Formula & Space group & Functional & Result \\
\hline
rhombohedral CoNiCu6 & R3m & PET-OMat-S (machine-learned potential) & elastic stiffness c44 47.55 GPa; ν_H 0.334; longitudinal wave velocity of the polycrystalline aggregate 5.086 km s⁻¹; transverse wave speed c_T in a polycrystalline solid 2.537 km s⁻¹; Debye characteristic temperature from elastic data 375.2 K \\
cubic ScPtPdIn & F-43m & PBEsol & elastic stiffness c44 73.99 GPa; ν_H 0.384 \\
tetragonal TiNbCu & P4/nmm & PET-OMat-S (machine-learned potential) & elastic stiffness c44 29.11 GPa; ν_H 0.380; longitudinal wave velocity of the polycrystalline aggregate 5.034 km s⁻¹; transverse wave speed c_T in a polycrystalline solid 2.214 km s⁻¹; Debye characteristic temperature from elastic data 297.0 K \\
tetragonal RbClF & I4/mmm & SevenNet-l3i5 (machine-learned potential) & elastic stiffness c44 3.09 GPa; ν_H 0.324; longitudinal wave velocity of the polycrystalline aggregate 3.006 km s⁻¹; transverse wave speed c_T in a polycrystalline solid 1.535 km s⁻¹; Debye characteristic temperature from elastic data 172.4 K \\